Q: What does PET-OMat-S (machine-learned potential) give for a neutral Sr vacancy defect (v_Sr) in Cs2Sr2PAs (space group P4mm) (24-atom supercell, referenced to the pure elements)?
A: The energy of formation is 3.60 eV.